{"formula": "Ga6P3SbAs2", "sg": "C2, monoclinic", "xc": "PBE0", "remark": "doubtful: it includes the strain energy of another functional's geometry", "energy of mixing from Ga2PSb and Ga2PAs in the P-4m2 structure [meV/atom]": 4.542}